{"formula": "LaTiO3", "sg": "No. 156", "xc": "DFT (PBE)", "electronic DOS in a window of about ±0.2 eV centered on the Fermi energy [states/eV per atom]": 0.472, "spin polarization near EF [%]": 96.77, "maximum spin magnetic moment on a single atom [Bohr magnetons]": 0.867, "observed": "LaTiO3 (orthorhombic distorted perovskite, Pnma): ordered moment = 0.45 μB (for Ti)"}